Calculated properties

| formula | symmetry | case | method | remark | result |
|---|---|---|---|---|---|
| Si2N2O | Cmc21 | Sb on Si's site, net spin 1 μB at charge 0 and 0 μB at charge -1 | r²SCAN + one-dimensional multiphonon theory with HSE06 coupling | other routes probably dominate; such values missed their lab check badly, and real capture can be far faster | direct multiphonon hole capture cross-section at 300 K, charge state -1 5.8e-17 cm² |
| α-quartz silicon dioxide | P3_221 | nitrogen–hydrogen complex (N_O–H_i), M_tot = 1 μ_B at q = +1, M_tot = 0 μ_B at q = 0 | r²SCAN + one-dimensional multiphonon theory with HSE06 coupling | from an extrapolated curve; such values missed their lab check badly, and real capture can be far faster | direct multiphonon hole capture cross-section at 300 K, charge state 0 4.1e-17 cm² |
| monoclinic hafnia | P2_1/c | aluminum–aluminum complex (Al_Hf–Al_Hf), M_tot = 2 μ_B at q = +2, M_tot = 1 μ_B at q = +1 | DD-r²SCAN + one-dimensional multiphonon theory with HSE06 coupling | the same atoms are lower as another defect; the host also self-traps holes; from an extrapolated curve; such values missed their lab check badly, and real capture can be far faster | direct multiphonon hole capture cross-section at 300 K, charge state +1 1.8e-17 cm² |
| bixbyite In2O3 | Ia-3 | Ir on In's site, on the In site with 6 O neighbours at a mean 2.18 Å, net spin 2 μB at charge +2 and 1 μB at charge +1 | DD-r²SCAN + one-dimensional multiphonon theory with HSE06 coupling | the host also self-traps holes; from an extrapolated curve; the repulsion is overstated; depends on where the coupling is taken; such values missed their lab check badly, and real capture can be far faster | direct multiphonon hole capture cross-section at 300 K, charge state +1 4.9e-23 cm² |
| gallium(III) arsenide | - | chlorine incorporated on the arsenic sublattice (Cl_As), M_tot = 0 μ_B at q = +2, M_tot = 1 μ_B at q = +1 | HISS + one-dimensional multiphonon theory with HSE06 coupling | one charge is never the lowest (negative U); near or past the s-wave limit, so it only shows fast capture; such values missed their lab check badly, and real capture can be far faster | σn (direct multiphonon, 300 K, q = +2) 1.2e-12 cm² |
| tetragonal STO | I4/mcm | osmium incorporated on the titanium sublattice (Os_Ti), M_tot = 0 μ_B at q = +4, M_tot = 1 μ_B at q = +3 | r²SCAN + one-dimensional multiphonon theory with HSE06 coupling | the carrier changes its orbital on the way; depends on the cell's size; may include a distortion of the host itself; from an extrapolated curve; other routes probably dominate; such values missed their lab check badly, and real capture can be far faster | σn (direct multiphonon, 300 K, q = +4) 8.5e-21 cm² |
| wurtzite ZnO | P63mc | As on O's site, net spin 1 μB at charge +4 and 0 μB at charge +3 | HISS + one-dimensional multiphonon theory with HSE06 coupling | it has rearranged away from the named sites; one charge is never the lowest (negative U); the same atoms are lower as another defect; an unsure charge correction; from an extrapolated curve; other routes probably dominate; such values missed their lab check badly, and real capture can be far faster | σn (direct multiphonon, 300 K, q = +4) 2.4e-20 cm² |
| germanium | - | vacancy–fluorine complex (V_Ge–F_i), M_tot = 2 μ_B at q = -1, M_tot = 1 μ_B at q = -2 | HSE06 + one-dimensional multiphonon theory | the spin is unsure; a lower electronic state was found; from an extrapolated curve; such values missed their lab check badly, and real capture can be far faster | σn (direct multiphonon, 300 K, q = -1) 1.2e-15 cm²; σn (direct multiphonon, 150 K, q = -1) 9.7e-16 cm²; σn (direct multiphonon, 450 K, q = -1) 1.2e-15 cm²; direct multiphonon rate coefficient for electron capture at T = 300 K into the defect with initial charge q = -1 3.1e-08 cm³/s; activation energy of the electron capture cross-section near 300 K, charge state -1 0.00 eV |
| HfZrO4 | Pc | Si on Hf's site next to a vacancy of O, on the O site with 2 Hf + 1 Zr neighbours at a mean 2.11 Å, net spin 0 μB at charge +2 and 1 μB at charge +1 | DD-r²SCAN + one-dimensional multiphonon theory with HSE06 coupling | one charge is never the lowest (negative U); from an extrapolated curve; near or past the s-wave limit, so it only shows fast capture; such values missed their lab check badly, and real capture can be far faster | σn (direct multiphonon, 300 K, q = +2) 7e-14 cm² |
| rutile stannic oxide | - | cobalt incorporated on the tin sublattice (Co_Sn), M_tot = 2 μ_B at q = +1, M_tot = 1 μ_B at q = 0 | DD-r²SCAN + one-dimensional multiphonon theory with HSE06 coupling | the spin is unsure; other routes probably dominate; such values missed their lab check badly, and real capture can be far faster | direct multiphonon hole capture cross-section at 300 K, charge state 0 4.9e-18 cm² |
| ZrSiO4 | I41/amd | vacancy of Zr, net spin 2 μB at charge +2 and 1 μB at charge +1 | HSE06 + one-dimensional multiphonon theory | the carrier changes its orbital on the way; a real capture probably passes through an excited state; from an extrapolated curve; depends on where the coupling is taken; such values missed their lab check badly, and real capture can be far faster | direct multiphonon hole capture cross-section at 300 K, charge state +1 1.2e-18 cm²; direct multiphonon hole capture cross-section at 150 K, charge state +1 8.9e-20 cm²; direct multiphonon hole capture cross-section at 450 K, charge state +1 3.8e-18 cm²; hole trapping coefficient at 300 K via direct multiphonon emission, trap charge state +1 prior to capture 6.9e-12 cm³/s; Ea(σp) near 300 K, q = +1 before capture 0.08 eV |
| corundum (aluminum oxide) | - | silicon–hydrogen complex (Si_Al–H_i), M_tot = 1 μ_B at q = +1, M_tot = 0 μ_B at q = 0, metastable state at q = 0 | r²SCAN + one-dimensional multiphonon theory with HSE06 coupling | one charge is never the lowest (negative U); from an extrapolated curve; other routes probably dominate; such values missed their lab check badly, and real capture can be far faster | direct multiphonon hole capture cross-section at 300 K, charge state 0 1.2e-20 cm² |
| rhombohedral LaAlO3 | R-3c | Fe on Al's site, net spin 4 μB at charge +1 and 5 μB at charge 0 | DD-r²SCAN + one-dimensional multiphonon theory with HSE06 coupling | the carrier changes its orbital on the way; from an extrapolated curve; such values missed their lab check badly, and real capture can be far faster | direct multiphonon hole capture cross-section at 300 K, charge state 0 1.7e-15 cm² |
| BN | F-43m | vanadium (V, which isn't a vacancy) on B's site, net spin 1 μB at charge +1 and 2 μB at charge 0 | r²SCAN + one-dimensional multiphonon theory with HSE06 coupling | other routes probably dominate; depends on where the coupling is taken; such values missed their lab check badly, and real capture can be far faster | direct multiphonon hole capture cross-section at 300 K, charge state 0 2e-22 cm² |
| cubic yttria | Ia-3 | fluorine incorporated on the oxygen sublattice (F_O), M_tot = 1 μ_B at q = 0, M_tot = 0 μ_B at q = -1, metastable state at q = 0 | HSE06 + one-dimensional multiphonon theory | it has rearranged away from the named sites; such values missed their lab check badly, and real capture can be far faster | σn (direct multiphonon, 300 K, q = 0) 6.6e-14 cm²; σn (direct multiphonon, 150 K, q = 0) 9.1e-14 cm²; σn (direct multiphonon, 450 K, q = 0) 5.3e-14 cm²; direct multiphonon rate coefficient for electron capture at T = 300 K into the defect with initial charge q = 0 1.1e-06 cm³/s; activation energy of the electron capture cross-section near 300 K, charge state 0 -0.01 eV |
| gallium(III) nitride | - | iron–germanium complex (Fe_Ga–Ge_Ga), M_tot = 5 μ_B at q = +1, M_tot = 4 μ_B at q = 0 | HSE06 + one-dimensional multiphonon theory | other routes probably dominate; such values missed their lab check badly, and real capture can be far faster | σn (direct multiphonon, 300 K, q = +1) 1.3e-16 cm²; σn (direct multiphonon, 150 K, q = +1) 2.2e-16 cm²; σn (direct multiphonon, 450 K, q = +1) 1.1e-16 cm²; direct multiphonon rate coefficient for electron capture at T = 300 K into the defect with initial charge q = +1 3.4e-09 cm³/s; activation energy of the electron capture cross-section near 300 K, charge state +1 -0.01 eV; direct multiphonon hole capture cross-section at 300 K, charge state 0 1.3e-24 cm² |